{"formula": "V5B6", "sg": "Amm2", "case": "(113) surface", "xc": "DFT-r2SCAN", "E_surf [J/m2]": 3.24}
{"formula": "orthorhombic SrZrO3(001)/orthorhombic Bi2Al4O9(100)", "xc": "r2SCAN+rVV10", "interface separation energy [J/m2]": 1.05, "smallest cross-interface atomic separation [Å]": 1.86, "potential step due to the interface dipole [eV]": 1.19}
{"formula": "Fm-3m Pt(111) on P-6m2 TaN(11-20), fit 3", "xc": "r2SCAN+rVV10", "interface separation energy [J/m2]": 4.36, "smallest cross-interface atomic separation [Å]": 2.06, "work function difference (Pt minus TaN) [eV]": 1.15}
{"formula": "hexagonal Sc5Si3(0001)/trigonal La2O3(01-11), lattice match 2", "xc": "r2SCAN+rVV10", "smallest cross-interface atomic separation [Å]": 1.99, "potential step due to the interface dipole [eV]": 2.09}